Computed values

According to optB86b-vdW, 3R-niobium disulphide has a magnetic moment per atom of 0.00 μB per atom. At the DFT-r2SCAN level, Li5TmMg2Ir2 in R-3m (remark: 4f moments left out) shows a magnetic moment per atom of 0.00 μB per atom.